Compound & Space group & Case & Theory & Result \\
\hline
S4 Si1 Tl2 Zn1 & #12 & - & DFT-PBE & V/N 24 A^3/atom \\
Li2 O7 W2 & #2 & +1% biaxial strain in the (001) plane & DFT (r2SCAN) & electron band mass 3.57 m_0 \\
SnGeSi4N8 & Pm & - & DFT-PBE & bulk modulus B$_{0}$ 192 GPa \\
Fe3Cu & Cmmm & - & DFT-PBEsol & V/N 11 A^3/atom \\
Ag1 Ba1 Mg1 N1 & #216 & - & DFT-PBEsol & V/N 21 A^3/atom \\
Ge4 Hf1 Ta1 Zr2 & #47 & +1% biaxial strain in the (010) plane & RPBE & DOS near E$_{F}$ (about ±0.2 eV) 0.467 states/eV per atom \\
Ag3 P1 Te4 & #121 & - & PET-OMat-S (machine-learned potential) & elastic stiffness coefficient c$_{44}$ 17.59 GPa; Poisson's ratio (Voigt–Reuss–Hill average) 0.371; longitudinal acoustic velocity (polycrystalline average) 3.113 km s⁻¹; polycrystalline shear wave velocity 1.409 km s⁻¹; Debye temperature from elastic constants 150.0 K \\
Ge2SbAsTe5 & P3m1 & - & rev-vdW-DF2 & V/N 29 A^3/atom \\
Li2NbAsO6 & R3 & -1.5% uniaxial strain along [0001] & DFT-PBEsol & a-axis lattice constant 5.055 Å; length of lattice vector c 13.77 Å; density 4.542 g/cm³; avg. NN distance r$_{NN}$ 1.902 Å; shortest Nb nearest-neighbour distance 1.914 Å; longest Nb–neighbour distance in the first coordination sphere 2.084 Å \\
Al1 N4 Sc3 & #166 & - & DFT-PBEsol & a-axis lattice constant 3.097 Å; length of lattice vector c 30.16 Å; density 4.333 g/cm³; avg. NN distance r$_{NN}$ 2.174 Å; shortest Al nearest-neighbour distance 2.113 Å; longest Al–neighbour distance in the first coordination sphere 2.113 Å \\
N2 Sn1 Zn1 & #187 & - & DFT (r2SCAN) & DOS near E$_{F}$ (about ±0.2 eV) 0.235 states/eV per atom \\
Al3BN4 & P3m1 & at 4 GPa & SCAN & calculated E$_{g}$^dir 5.272 eV \\
Ge1 Pb1 Si14 & #115 & - & PET-OMat-S (machine-learned potential) & lowest zone-centre optic mode frequency (negative when imaginary) 71.48 cm^-1 \\
Al10 Co3 Pt1 Rh1 & #6 & +1.5% biaxial strain in the (001) plane & DFT-PBEsol & calculated band-gap energy 0.0 eV \\
Cr1 F7 Na2 Zn1 & #74 & - & PBE+U & a-axis lattice constant 7.323 Å; unit cell dimension b 10.52 Å; length of lattice vector c 7.591 Å \\
FeMo2 & P-3m1 & P-3m1 order with 42% unlike pairs & DFT-PBEsol & V/N 14 A^3/atom \\